DFT results

Formula; Symmetry; System; Theory; Remark; Result
Zr3Ag5; -; film with its surfaces parallel to the (110) planes, ~7 Å thick, outermost Ag replaced by Zn; DFT-PBEsol; -; "average nearest-neighbor distance 2.789 angstrom; vertical distance between the top and bottom atoms 4.776 angstrom; substituent–host nearest-neighbor distance in the film 2.715 angstrom"
Sc4BiSe2; No. 11; substitutional antimony impurity at the bismuth site (Sb_Bi), 1/4 substitution; hybrid DFT (HSE06); -; substitution energy E_sub -0.67 eV
In5P2AsSb2; F222; Fe substituting for In (next to 4 Sb), 1 in 15; DFT (r2SCAN); doubtful: the moment doesn't fit the electron count, so bands are partly filled on this k-mesh; "total spin magnetic moment of the cell 3.667 μ_B; largest atomic spin magnetic moment 3.228 μ_B"
Zr2TiN; No. 71; (100) slab, 8.2 Å slab; r2SCAN+SOC; -; electron work function 2.80 eV
YAu3Ga2; No. 12; -; MACE-MPA-0 (machine-learned potential); -; min. optical phonon freq. at Γ (imag. as negative) 36.88 cm-1
Na4CdAs2; R-3m; Sn substituting for As, 1 in 14; Hartree-Fock; -; "total spin magnetic moment of the cell 1 μ_B; largest atomic spin magnetic moment 0.346 μ_B"
Ti2PS2; R-3m; Hf substituting for Ti, 1 in 14; r2SCAN+D3(BJ); -; "lattice parameter a 3.454 angstrom; unit cell dimension c 25.75 angstrom; mean dopant–neighbour distance over the 6 closest atoms 2.528 angstrom; per-atom volume change ΔV/V_0 1.352 %"
Rb3K2AgSb2; R-3m; -; DFT-PBEsol; doubtful; ε_s 13.8
RuB; P-6m2; V substituting for Ru, 1 in 18; hybrid DFT (HSE06); -; substitution energy E_sub 1.01 eV
CaCoPdGe2; I-4m2; (100) surface, 8.1 Å film; PET-OMat-S (machine-learned potential); -; surface energy 1.03 J m-2
CV2; No. 164; substitutional bismuth impurity at the vanadium site (Bi_V), with 5.56% bismuth; DFT-PBEsol; -; density of states within about 0.4 eV of the Fermi energy 0.568 states/eV per atom
LaYO4; Cm; (010) surface, 5.9 Å film; DFT (r2SCAN); -; ionization potential (IP) 3.88 eV
CaMnAsH; No. 129; (100) slab, 3.8 Å slab; PBEsol+SOC; -; electron work function 3.60 eV
YAu4Zn3; No. 166; -; hybrid DFT (HSE06); -; density of states within about 0.4 eV of the Fermi energy 0.322 states/eV per atom
CsFeMo2O8; No. 147; neutral copper interstitial defect (Cu_i), 36-atom supercell; r2SCAN+rVV10; not the ground state; "total spin magnetic moment of the cell 14 μ_B; largest atomic spin magnetic moment 3.928 μ_B"
Zn7SSe6; No. 44; neutral zinc-site vacancy (V_Zn) (site 4 of 4), 28-atom supercell; DFT (LDA); doubtful; "total spin magnetic moment of the cell 0.203 μ_B; largest atomic spin magnetic moment 0.092 μ_B"